An ultrathin sheet of SnZrSe2Te2 (+2.4% equibiaxial in-plane strain) was studied in DFT-PBE, where its strain-induced change in total energy equals 9.266 meV/atom and its mean in-plane stress (σxx + σyy)/2 (negative in compression) equals 1.305 N/m.
In5PAs2Sb2 (space group R3m) (+3% biaxial strain in the (0001) plane) was studied in DFT-PBE, where its strain-induced change in total energy equals 15.28 meV/atom and its average in-plane normal stress (+ tensile, − compressive) equals 2.454 GPa.